{"formula": "amorphous In-Ga oxide (In:Ga = 3:1)", "case": "O atom (bonded to 2 In and 1 Ga; 3.99 Å from the defect) at an O vacancy (charge +2; the missing O was bonded to 3 In and 1 Ga; nearest metals In at 2.2 Å, Ga at 2.2 Å, In at 2.3 Å, In at 2.5 Å and In at 3.3 Å)", "xc": "LAK on r2SCAN geometries", "remark": "such values missed their lab check; a learned potential made the glass; the structure isn't a minimum in HSE06", "¹⁷O NMR quadrupolar coupling parameter C_Q [MHz]": 3.44}
{"formula": "amorphous ZrF4", "case": "ligand transfer F* + AlCl(CH3)2 → Cl* + AlF(CH3)2, which hands Cl to a top Zr atom (originally bonded to 6 F), periodic surface cell, 1.39 nm² in area", "xc": "ωB97M-V//r2SCAN+rVV10", "remark": "not checked against measurements; one site of one small amorphous model", "energy of the deepest minimum found relative to the separated reactants [eV]": -1.84, "reaction energy from the most strongly bound state found to the separated products [eV]": 1.90}
{"formula": "corundum (aluminium oxide)", "case": "palladium on the aluminum site, charge -1, spin 1, about C3 symmetry, nucleus: Pd with 6 O at 2.07 to 2.18 Å, part of the defect and with the most spin", "xc": "HSE", "remark": "transition-metal guests' couplings missed their lab check; the orbital term is left out, and may be large", "b(¹⁰⁵Pd) [A∥ = a + 2b] [MHz]": 2.39}
{"formula": "Ti2CN", "sg": "I41/amd", "case": "manganese interstitial migration, ordered alloy", "xc": "r²SCAN", "net atomic charge of Mn from Bader analysis, lowest-energy state [e]": 0.69, "μ(Mn) in the lowest-energy state [Bohr magnetons]": 1.68, "relaxation volume Ω_rel of the lowest-energy state [Å^3]": 18.5, "shortest Mn–N interatomic distance in the most stable configuration [Å]": 1.89, "shortest Mn–C interatomic distance in the most stable configuration [Å]": 1.90, "shortest Mn–Ti interatomic distance in the most stable configuration [Å]": 2.19}
{"formula": "OsAl", "sg": "Pm-3m", "case": "gallium diffusing by the vacancy mechanism, occupying the Os lattice site, associated with a missing Os atom", "xc": "r²SCAN", "remark": "not checked against measurements", "solute–vacancy binding energy (positive = attractive) [eV]": 0.30}
{"formula": "anatase (titania)", "case": "chromium on the titanium site, net spin moment: 1 μB for charge +1, 2 μB for charge 0", "xc": "HSE06 + one-dimensional multiphonon theory", "remark": "other routes probably dominate; such values missed their lab check badly, and real capture can be far faster", "electron capture cross section by direct multiphonon emission at 300 K for the defect in charge state +1 [cm²]": 1.8e-18, "electron capture cross section by direct multiphonon emission at 150 K for the defect in charge state +1 [cm²]": 1.3e-18, "electron capture cross section by direct multiphonon emission at 450 K for the defect in charge state +1 [cm²]": 3.6e-18, "Cn (300 K, direct multiphonon capture, defect charge q = +1 before capture) [cm³/s]": 2.3e-11, "activation energy of the electron capture cross-section near 300 K, charge state +1 [eV]": 0.03}
{"formula": "one Zr atom on suspended monolayer 1H-MoS2 where the two S atoms of one column are both exchanged for O", "case": "adsorbed state, 81-atom supercell of the sheet", "xc": "HSE06+rVV10 on r2SCAN+rVV10 geometries", "absolute HOMO level on the vacuum scale, atom side [eV]": -4.50, "E_LUMO − E_vac (atom side) [eV]": -3.80}
{"formula": "Si2H6 decomposition (Si2H6* → 2 SiH3*) on Si-terminated NiSi2(111) predosed with 7.8 CO per nm²", "case": "slab area 1.15 × 10⁻¹⁴ cm² per cell", "xc": "harmonic transition-state theory on r2SCAN+rVV10//rev-vdW-DF2", "remark": "the same calculation in rev-vdW-DF2 missed its lab check on clean surfaces' barriers; the layer has a lower arrangement that the search missed; counts from the reactant's rearranged layer; the top may be too high, as its layer is in a higher form than the reactant's; the layer is metastable", "decadic logarithm of the reactive sticking coefficient at 300 °C in the absence of blocking by the layer": -12.7}
{"formula": "amorphous In-Ga-Zn oxide (In:Ga:Zn = 1:3:6)", "case": "Ga atom (bonded to 4 O; 3.15 Å from the defect) at an O vacancy with one H 3.7 Å away (charge -1; as H on metal; the missing O was bonded to 1 Ga and 3 Zn; the metals nearest to the vacant site are Ga at 1.3 Å, Ga at 1.7 Å, Zn at 2.3 Å, Zn at 3.3 Å and Zn at 3.4 Å)", "xc": "r²SCAN", "remark": "not checked against measurements; a learned potential made the glass; metals trap two of the electrons, and in HSE06 such forms are almost never as stable as charge +1; without the cell's charged background, about 0.2 eV higher per unit of positive charge; with the core hole its sign may differ", "ΔEB(Ga 1s, initial state) with respect to the pristine-film Ga average [eV]": 0.59, "initial-state Ga 1s core-level binding energy shift relative to the same atom in the defect-free structure [eV]": 0.17}
{"formula": "gas-phase ligand exchange between SnH2Cl2 and SiH4 to form SnH3Cl and SiH3Cl", "xc": "transition-state theory with Eckart tunneling on r2SCAN-D4//ωB97X-D3(BJ)", "remark": "not checked against measurements", "log10(k∞/cm³ molecule⁻¹ s⁻¹) at 100 °C": -30.6, "log10(k∞/cm³ molecule⁻¹ s⁻¹) at 200 °C": -26.8, "log10(k∞/cm³ molecule⁻¹ s⁻¹) at 300 °C": -24.4, "log10(k∞/cm³ molecule⁻¹ s⁻¹) at 400 °C": -22.6}
{"formula": "amorphous ternary oxide containing indium and gallium in a mole ratio of 2 to 1", "case": "Ga atom (bonded to 5 O; 2.57 Å from the defect) at an O vacancy (charge +2; the missing O was bonded to 1 In and 2 Ga; nearest metals Ga at 2.1 Å, In at 2.2 Å, Ga at 2.6 Å, Ga at 2.8 Å and In at 3.6 Å)", "xc": "LAK on r2SCAN geometries", "remark": "such values missed their lab check; a learned potential made the glass; includes a lasting rearrangement of the glass", "C_Q(⁷¹Ga) [MHz]": 26.9}
{"formula": "reaction Al(N(CH3)2)* + H* → Al* + HN(CH3)2* on Al/Cu-terminated η2-CuAl(001) (axes b < c < a)", "xc": "optB88-vdW//rev-vdW-DF2", "remark": "the same calculation in rev-vdW-DF2 missed its lab check; the saddle is only one stage's, and another may be higher; a lower path, on which other bonds change too, may exist; DFT didn't follow the whole path", "energy barrier measured from the isolated adsorbed reactants [eV]": 1.70}
{"formula": "V_C near the interface of Al2O3 on the 4H polytype of SiC, (0001) face", "case": "4H-SiC(0001)/Al2O3, Si face, interface 1, 1.4 Å inside the SiC, site coordination 4 Si", "xc": "HSE", "remark": "one site in one model; a metastable level; this method missed its lab check", "Et − Ev (-1/-2), a-Al2O3 [eV]": 4.31, "Ec − E(-1/-2), amorphous Al2O3 [eV]": 1.13}
{"formula": "one Mg atom on free-standing pristine monolayer InSe", "xc": "rev-vdW-DF2 on r2SCAN+rVV10 geometries", "remark": "the same calculation in r2SCAN+rVV10 missed its lab check; may not be converged; a lower state that displaces an atom of the sheet isn't counted", "adsorption energy at the most stable site, relative to the isolated atom (positive = bound) [eV]": 0.27}
{"formula": "overall reaction TiBr4(g) + 6 SiH2I2(g) = TiSi2(s) + 4 SiBrI3(g) + 6 H2(g)", "xc": "optB88-vdW//rev-vdW-DF2", "remark": "this method missed its lab check, putting depositions too far uphill", "reaction energy from total electronic energies [eV]": 0.40, "Gibbs free energy of reaction at 200 °C and 1 bar partial pressure of each gas [eV]": -0.81, "Gibbs free energy of reaction at 300 °C and 1 bar partial pressure of each gas [eV]": -1.03, "Gibbs free energy of reaction at 400 °C and 1 bar partial pressure of each gas [eV]": -1.25}
{"formula": "wurtzite Al0.67Sc0.33N(0001) capacitor with short-circuited W(110) electrodes", "case": "8 cation planes thick, ordered alloy with zigzag chains of the rarer cation, bcc W strained to fit the film, abrupt single-domain model, with 1/3 N added for each outermost cation at its top interface, polarized away from the top interface", "xc": "LDA on r2SCAN+rVV10 geometries", "remark": "not checked against measurements; includes any change in the interface's reconstruction", "energy relative to the stoichiometric interface (N2 reference at 0 K, uncorrected) [eV per N added]": -1.30}
{"formula": "gaseous TaEtCl", "case": "name: chloro(ethyl)tantalum", "xc": "binary-encounter-Bethe (BEB) theory on Hartree-Fock orbitals with an ωB97M-V threshold", "remark": "not checked against measurements; a ground state's spin is unsure", "total electron impact ionisation cross-section at 10 eV [Å²]": 0.782}
{"formula": "amorphous mixed oxide of indium, gallium and zinc in the atomic proportions 1:1:4", "case": "O atom (bonded to 3 In and 1 Ga; to 2 In, 1 Ga and 1 Zn without the defect; 3.10 Å from the defect) at an O vacancy with one H 4.2 Å away (charge -1; as H on metal; the missing O was bonded to 1 In and 3 Zn; the metals nearest to the vacant site are Ga at 1.5 Å, In at 1.8 Å, Zn at 2.5 Å, Zn at 2.6 Å and Zn at 3.3 Å)", "xc": "r²SCAN", "remark": "such values missed their lab check; a learned potential made the glass; metals trap two of the electrons, and in HSE06 such forms are almost never as stable as charge +1", "¹⁷O NMR quadrupolar coupling parameter C_Q [MHz]": -3.78, "quadrupolar asymmetry parameter ηQ": 0.87}
{"formula": "MoCl5/β-Si3N4(0001) adsorption system, bare surface", "case": "non-dissociative adsorption, θ = 0.67 nm⁻²", "xc": "r2SCAN+rVV10", "remark": "partly dissociated, with a bond stretched by over 18%; the gap nearly closes, so it's sensitive to the cell and method; the surface is metastable, as it has a lower form; at best metastable, as a reacted form is lower in r2SCAN+rVV10", "shortest Cl(adsorbate)-Si(surface) bond length [Å]": 2.17, "shortest Mo(adsorbate)-N(surface) bond length [Å]": 1.95, "shortest Cl(adsorbate)-N(surface) bond length [Å]": 1.74, "largest change in d(Mo–Cl) from the free to the adsorbed molecule [Å]": 0.497}
{"formula": "amorphous mixed oxide of indium, gallium and zinc in the atomic proportions 4:1:1", "case": "O atom (bonded to 2 In and 1 Ga; 2.95 Å from the defect) at interstitial H (charge -1; as H on metal; nearest metals Zn at 1.8 Å, In at 1.8 Å, Zn at 3.2 Å, Ga at 3.4 Å and Ga at 3.7 Å)", "xc": "r²SCAN", "remark": "such values missed their lab check; a learned potential made the glass; usually not the lowest form at this charge; includes a lasting rearrangement of the glass; the sign means little, as η is near 1", "¹⁷O NMR quadrupolar coupling parameter C_Q [MHz]": 3.45, "quadrupolar asymmetry parameter ηQ": 0.92}
{"formula": "beta-gallia", "sg": "C2/m", "case": "vacancy–beryllium complex (V_O–Be_Ga), charge 0, spin 1/2, on the Ga site with 4 O at a mean 1.84 Å and the O site with 3 Ga at a mean 1.91 Å, about Cs symmetry, nucleus: Ga with 4 O at 1.83 to 1.88 Å, 3.42 Å from the atom with the most spin", "xc": "DD-PBE0 on HSE06 geometries", "remark": "this charge is never the stable one", "CQ(⁶⁹Ga) [MHz]": 16.7, "spin-up minus spin-down electron count in the atom's Voronoi cell [electrons]": 0.015}
{"formula": "conversion of surface-bound Al(CH3)2 and WBr5 into surface-bound Al(CH3)2Br and WBr4 on W(110)", "xc": "harmonic transition-state theory on RPBE//rev-vdW-DF2", "remark": "the saddle is mainly another motion than the bond's breaking; a reactant or product has no intact minimum; further bonds break past the saddle", "log₁₀(k1/s⁻¹), forward step, per site with θ = 1 for each adsorbed reactant, T = 200 °C": 9.0, "log₁₀(k1/s⁻¹), forward step, per site with θ = 1 for each adsorbed reactant, T = 300 °C": 9.6, "log₁₀(k1/s⁻¹), forward step, per site with θ = 1 for each adsorbed reactant, T = 400 °C": 10.0}
{"formula": "bilayer of GaSe-type Ga2SeTe (Se-Ga-Ga-Te from the bottom) on SnSe2 midway between AbC AbbA and AbC BccB stacking", "case": "stacking listed bottom to top, anions in uppercase, layers strained to a common in-plane lattice constant", "xc": "rev-vdW-DF2", "remark": "not checked against measurements; rough, as the gap is nearly or fully closed", "ΔV (top vacuum − bottom vacuum) [mV]": 515.4}
{"formula": "cubic yttrium(III) oxide", "sg": "Ia-3", "case": "palladium interstitial migration, path: the lowest for long-range travel, charge +2", "xc": "GGA-PBEsol", "remark": "a change of spin could lower the barrier; the supercell may bias an open shell's anisotropy; not checked against measurements", "ΔP_min, lowest principal value of the transition-state elastic dipole tensor less the orientational average of the ground-state one (P > 0 for expansion) [eV]": -5.0, "middle principal value of the elastic dipole difference between the transition state and the orientational average of the ground state, positive for expansion [eV]": 5.4, "largest eigenvalue of ΔPij = Pij(saddle) − ⟨Pij(ground state)⟩ averaged over orientations (positive for lattice expansion) [eV]": 8.3}